First-principles data

r²SCAN+rVV10 gives the system of one P atom and a single unsupported 1H-WS₂ sheet without defects (remark: barely checked against measurements; a lower state that displaces an atom of the sheet isn't counted) a BE at the most stable site (vs. gas-phase atom, positive if bound) of 0.58 eV.

r2SCAN predicts that the Ti-Ti pair (Ti on Al's site) in ruthenium aluminide (RuAl) [Pm-3m, #221] (CsCl-type structure, 108-site supercell, pair separation 5.20 Å, ideal site separation 5.17 Å, 1 shared host neighbour(s)) (remark: not checked against measurements) has a pair binding energy (positive when binding is favorable) of -0.038 eV.

r2SCAN gives the N-S pair (interstitial N and S on Mo's site) in Mo [Im-3m] (108-site supercell, 3.66 Å apart, sharing no host neighbours, N beside 4 Mo) (remark: not checked against measurements; the interaction reaches far, so further shells and periodic images may matter) a pair binding energy (positive when binding is favorable) of 0.277 eV.

RPBE on rescaled r²SCAN geometries gives the Ti-Cl pair (Ti on Ru's site and Cl off-centre on a vacant Ru site) in ruthenium metal (Ru) [P6₃/mmc, #194] (96-site cell, d_pair = 3.50 Å, site-to-site distance 3.79 Å, 2 host neighbors in common, CN(Cl–Ru) = 3) (remark: the same calculation in r2SCAN missed its lab check on indium's pairs in Cu and Ag; may include binding to the vacancy beside Cl) a pair binding energy (positive when binding is favorable) of -0.048 eV.